DFT results

r²SCAN gives Al2TeO6 in Pbcn a G of 144 GPa and a modulus of elasticity of 358 GPa.